Computed values

r²SCAN+rVV10 predicts that BiN2F3 (P21/m) has an electron mass (normal to the bc plane) of 1.3 m_e, an electron mass (along c) of 1.8 m_e and an electron mass (along b) of 3.4 m_e.